{"formula": "gaseous In(iPr-amd)", "case": "iPr-amd: N,N'-diisopropylacetamidinato", "xc": "PBE0-D3(BJ)", "shortest In-N distance (centre to ligand) [Å]": 2.319, "longest In-N distance (centre to ligand) [Å]": 2.325, "intrinsic atomic orbital charge on the central In [e]": 0.36, "Bader charge on the central In [e]": 0.65}
{"formula": "gaseous In(Me-amd)3", "case": "Me-amd: N,N'-dimethylacetamidinato", "xc": "PBE0-D3(BJ)", "shortest In-N distance (centre to ligand) [Å]": 2.238, "longest In-N distance (centre to ligand) [Å]": 2.243, "intrinsic atomic orbital charge on the central In [e]": 1.09, "Bader charge on the central In [e]": 1.83}